Simulation summary

We ran r2SCAN meta-GGA on an O atom (bonded to 1 In and 2 Ga; 3.70 Å from the defect) at an O vacancy (charge +2; the missing O was bonded to 2 In and 1 Zn; nearest metals In at 2.0 Å, In at 2.1 Å, Zn at 2.3 Å, Ga at 3.1 Å and Zn at 3.2 Å) in amorphous InGaZnO4 of low density (5.24 g/cm³) (remark: not checked against measurements; a learned potential made the glass; includes a lasting rearrangement of the glass; without the cell's charged background, about 0.2 eV higher per unit of positive charge; with the core hole its sign may differ) and found that its initial-state contribution to the O 1s binding energy shift from the average over O atoms in the defect-free film is 0.21 eV and its change in the atom's initial-state O 1s binding energy on introducing the defect is 0.14 eV.

When an O atom (bonded to 1 In and 3 Zn; 3.92 Å from the defect) at interstitial H (charge -1; as H on metal; nearest metals Zn at 1.7 Å, Zn at 1.7 Å, In at 2.6 Å, Zn at 2.8 Å and Zn at 3.0 Å) in amorphous oxide of In and Zn in the atomic ratio 1:3 is calculated with r2SCAN meta-GGA (remark: not checked against measurements; a learned potential made the glass; usually not the lowest form at this charge; includes a lasting rearrangement of the glass; without the cell's charged background, about 0.2 eV higher per unit of positive charge; with the core hole its sign may differ), the initial-state contribution to the O 1s binding energy shift from the average over O atoms in the defect-free film is 0.09 eV and the change in the atom's initial-state O 1s binding energy on introducing the defect is 0.08 eV.

When an O atom (bonded to 4 Zn; 3.66 Å from the defect) at an O vacancy holding one H (charge -1; as H on metal; the missing O was bonded to 3 Ga; nearest metals In at 1.6 Å, Zn at 1.7 Å, In at 2.6 Å, Ga at 2.7 Å and Zn at 3.9 Å) in amorphous In-Ga-Zn oxide (In:Ga:Zn = 1:2:1) is calculated with r2SCAN meta-GGA (remark: not checked against measurements; a learned potential made the glass; metals trap two of the electrons, and in HSE06 such forms are almost never as stable as charge +1; without the cell's charged background, about 0.2 eV higher per unit of positive charge; with the core hole its sign may differ), the initial-state contribution to the O 1s binding energy shift from the average over O atoms in the defect-free film is -0.18 eV and the change in the atom's initial-state O 1s binding energy on introducing the defect is -0.31 eV.

When an O atom (of a hydroxyl; neighbours Ga at 1.90 Å (which has 4 O), Zn at 2.00 Å (4 O); H at 0.975 Å; 0.97 Å from the defect) at an O vacancy holding two H (charge +2; as one H on metal and a hydroxyl; the missing O was bonded to 2 Ga and 1 Zn; nearest metals Ga at 1.9 Å, Ga at 2.0 Å, Zn at 2.9 Å, Ga at 3.3 Å and Ga at 3.3 Å) in amorphous indium gallium zinc oxide with an atomic ratio of In:Ga:Zn = 1:3:2 is calculated with r2SCAN meta-GGA (remark: not checked against measurements; a learned potential made the glass; without the cell's charged background, about 0.2 eV higher per unit of positive charge; with the core hole its sign may differ), the initial-state contribution to the O 1s binding energy shift from the average over O atoms in the defect-free film is 1.21 eV and the change in the atom's initial-state O 1s binding energy on introducing the defect is 2.02 eV.

When an O atom (bonded to 2 In and 2 Ga; 2.57 Å from the defect) at an O vacancy holding one H (charge +1; as H on metal; the missing O was bonded to 2 Ga and 1 Zn; nearest metals Ga at 1.9 Å, Zn at 1.9 Å, Ga at 2.4 Å, Ga at 2.4 Å and Ga at 3.4 Å) in amorphous indium gallium zinc oxide with an atomic ratio of In:Ga:Zn = 2:1:1 is calculated with r2SCAN meta-GGA (remark: not checked against measurements; a learned potential made the glass; without the cell's charged background, about 0.2 eV higher per unit of positive charge; with the core hole its sign may differ), the initial-state contribution to the O 1s binding energy shift from the average over O atoms in the defect-free film is 0.56 eV and the change in the atom's initial-state O 1s binding energy on introducing the defect is 0.30 eV.

When an O atom (bonded to 2 In and 1 Ga; 2.82 Å from the defect) at interstitial H (charge -1; as a hydroxyl; nearest metals Zn at 2.4 Å, Zn at 2.4 Å, In at 2.6 Å, In at 2.7 Å and In at 2.9 Å) in amorphous indium gallium zinc oxide with an atomic ratio of In:Ga:Zn = 3:1:2 is calculated with r2SCAN meta-GGA (remark: not checked against measurements; a learned potential made the glass; the structure isn't a minimum in HSE06; it may ionize in a larger cell; metals trap two of the electrons, and in HSE06 such forms are almost never as stable as charge +1; includes a lasting rearrangement of the glass; without the cell's charged background, about 0.2 eV higher per unit of positive charge; with the core hole its sign may differ), the initial-state contribution to the O 1s binding energy shift from the average over O atoms in the defect-free film is -0.41 eV and the change in the atom's initial-state O 1s binding energy on introducing the defect is -0.03 eV.

When an O atom (bonded to 3 Ga; 3.04 Å from the defect) at an O vacancy holding two H (charge +2; as one H on metal and a hydroxyl; the missing O was bonded to 3 Ga; nearest metals Ga at 1.8 Å, Ga at 1.8 Å, Ga at 2.6 Å, Ga at 3.1 Å and Ga at 3.5 Å) in Ga₂O₃ in the amorphous phase is calculated with r2SCAN meta-GGA (remark: not checked against measurements; a learned potential made the glass; without the cell's charged background, about 0.2 eV higher per unit of positive charge; with the core hole its sign may differ), the initial-state contribution to the O 1s binding energy shift from the average over O atoms in the defect-free film is 0.82 eV and the change in the atom's initial-state O 1s binding energy on introducing the defect is 0.08 eV.

We ran r2SCAN meta-GGA on an O atom (bonded to 3 In and 1 Ga; 3.55 Å from the defect) at interstitial H (charge +1; as a hydroxyl; nearest metals Ga at 2.4 Å, In at 2.7 Å, In at 2.8 Å, Ga at 3.1 Å and Ga at 3.3 Å) in amorphous oxide of In and Ga in the atomic ratio 1:1 (remark: not checked against measurements; a learned potential made the glass; without the cell's charged background, about 0.2 eV higher per unit of positive charge; with the core hole its sign may differ) and found that its initial-state contribution to the O 1s binding energy shift from the average over O atoms in the defect-free film is 0.56 eV and its change in the atom's initial-state O 1s binding energy on introducing the defect is -0.04 eV.

When an O atom (bonded to 4 Zn; 3.38 Å from the defect) at an O vacancy (charge 0; the missing O was bonded to 4 Zn; nearest metals Zn at 1.6 Å, Zn at 1.7 Å, Zn at 1.7 Å, Zn at 1.9 Å and Zn at 3.7 Å) in amorphous Ga-Zn oxide (Ga:Zn = 1:5) is calculated with r2SCAN meta-GGA (remark: not checked against measurements; a learned potential made the glass; with the core hole its sign may differ), the initial-state contribution to the O 1s binding energy shift from the average over O atoms in the defect-free film is 0.41 eV and the change in the atom's initial-state O 1s binding energy on introducing the defect is 0.00 eV.